Q: What does PBEsol give for B2 MgAg(110) surface (d_slab = 13.9 Å)?
A: The work function Φ is 4.13 eV.

Task: estimate the PBEsol result for TlAlSSe (space group R3m, no. 160).
Answer: computed energy band gap 0.00 eV

Q: What does PBEsol give for tin incorporated on the niobium sublattice (site 2 of 2) in TaNbN (space group Cm, no. 8) (11.1% Sn-doped)?
A: The cell length a is 5.316 Å, the lattice parameter b is 9.171 Å, the cell parameter along the c axis is 4.918 Å, the ⟨d⟩ from the doped site to its 3 NNs is 2.378 Å and the atomic volume change ΔΩ/Ω0 is 1.300 %.

Task: estimate the LDA result for zirconium incorporated on the niobium sublattice in VTaNbC3 (space group P3m1, no. 156) (substitution level 1/4) (remark: doubtful: it includes the strain energy of another functional's geometry).
Answer: energy of substitution -0.66 eV